First-principles data

Q: What does r2SCAN+rVV10 give for Cs2HgPtCl6 (I4/mmm)?
A: The nearest-neighbour Pt–Cl distance is 2.31 angstrom, the nearest-neighbour Hg–Cl distance is 2.35 angstrom and the nearest-neighbour Cs–Cl distance is 3.72 angstrom.

Task: estimate the r2SCAN+rVV10 result for Cs3Nb2S11 (P2_1/c, monoclinic).
Answer: hole effective mass along the b axis 3.7 m_0 and effective hole mass along a direction tilted 2° from the c axis 8.0 m_0

Q: What does r2SCAN give for BaSr11Al4O16F4 (P422, tetragonal)?
A: The fluorine 2p occupation number per atom is 5.8 and the F 2p-band center vs. VBM (occupied states) is -4.64 eV.

Q: What does r2SCAN give for Sc4ZrN4 (I4/m, tetragonal)?
A: The C16 is -9.8 GPa.

Task: estimate the r2SCAN result for Ti4W2Ge3C3 (C2/c, monoclinic).
Answer: unscreened plasma frequency 3.67 eV, Fermi velocity vF (rms) 3.75 ×10⁵ m/s, resistivity–mean free path product (ρλ) 15.1 ×10⁻¹⁶ Ω m², minimum plasma frequency 2.30 eV, maximum Drude plasma frequency 4.37 eV and resistivity scaling figure of merit ρλ for the best axis 10.6 ×10⁻¹⁶ Ω m²

Q: What does r2SCAN give for Ta6Nb5Ir (Immm)?
A: The compression modulus is 206 GPa.

Q: What does r2SCAN give for Hf3Co2RhAl3 (P-62m)?
A: The modulus of elasticity in shear is 68.5 GPa, the elastic modulus (E) is 179 GPa, the Poisson's ratio is 0.31, the density is 9.72 g/cm³, the bulk modulus is 152 GPa and the universal anisotropy is 1.2.

Task: estimate the r2SCAN result for DyYO2(CN2) (P3m1, trigonal).
Answer: mh (∥ ab) 2.9 m_0 and c-axis hole effective mass 3.4 m_0

Task: estimate the r2SCAN result for Ba7SrTi8O24 (I4mm, tetragonal).
Answer: mh (∥ ab) 1.1 m_0

Task: estimate the r2SCAN result for ZnB2S4O16 (P2_1/c, monoclinic).
Answer: C46 11.6 GPa

Q: What does r2SCAN+U give for RbTlPuCl6 (Cc)?
A: The plutonium 5f occupation number per atom is 4.8, the Pu 5f-band center vs. VBM (occupied states) is -1.47 eV, the chlorine 3p occupation number per atom is 5.4 and the Cl 3p-band center vs. VBM (occupied states) is -1.41 eV.

Q: What does r2SCAN+rVV10 give for Ba4CaSe5 (R-3m)?
A: The electron DOS mass mde is 1.0 m_0, the Nc at 300 K is 2.7e+19 cm⁻³, the splitting between the lowest and second-lowest conduction bands is 0.46 eV, the hole effective mass is 1.3 m_0, the valence-band density-of-states effective mass is 1.2 m_0 and the effective density of states for holes at T = 300 K is 3.5e+19 cm⁻³.